First-principles data

compound, space group, theory, result
hexagonal Bi₂MnLa₆, P6̄2m, r2SCAN+rVV10, "resistivity × MFP, worst axis 62.3 ×10⁻¹⁶ Ω m²; current spin polarization 58 %"
monoclinic RhNi₆Co₂, C2/m, r²SCAN, plasma energy 5.58 eV; Fermi velocity vF (rms) 3.70 ×10⁵ m/s; product of resistivity and mean free path 8.12 ×10⁻¹⁶ Ω m²; plasma frequency along the direction where it is lowest 5.38 eV; maximum plasma energy ħω_p 5.86 eV; ρλ along the most favorable axis 7.58 ×10⁻¹⁶ Ω m²
tetragonal Fe₃V₂Ta, P4/mmm, r²SCAN, electric field gradient Vzz at Ta 1.91 ×10²¹ V/m²; asymmetry parameter η of the Ta EFG tensor 0.00; magnitude of CQ(Ta) 146 MHz; maximum tantalum nuclear quadrupole resonance (NQR) frequency 31.4 MHz; electric field gradient Vzz at V 0.05 ×10²¹ V/m²; asymmetry parameter η of the V EFG tensor 0.00
tetragonal PtTaTi₂N, P4/mmm, r²SCAN, interband ε2 averaged over 800–2500 nm 35
rhombohedral BiTlNa₂I₆, R3, r2SCAN+rVV10, electric field gradient Vzz at Tl 2.04 ×10²¹ V/m²; asymmetry parameter η of the Tl EFG tensor 0.00; electric field gradient Vzz at Bi -0.028 ×10²¹ V/m²; asymmetry parameter η of the Bi EFG tensor 0.00; magnitude of CQ(Bi) 0.285 MHz; maximum bismuth nuclear quadrupole resonance (NQR) frequency 0.047 MHz
trigonal Rb₃Sb₂I₆Cl₃, P3̄m1, r2SCAN+rVV10, average Bader volume of Rb 33.0 Å3; average Bader volume of Sb 21.4 Å3; average Bader volume of I 51.3 Å3; average Bader volume of Cl 35.4 Å3
rhombohedral Co₃YH₂, R3̄m, r²SCAN, "normalized volume derivative of the magnetic moment, (V/M)(dM/dV) 0.79; bulk modulus 126 GPa"
trigonal In₃La₂Ca, P3̄m1, r²SCAN, mean Bader charge on calcium atoms 1.32 e; mean Bader charge on lanthanum atoms 1.20 e; mean Bader charge on indium atoms -1.24 e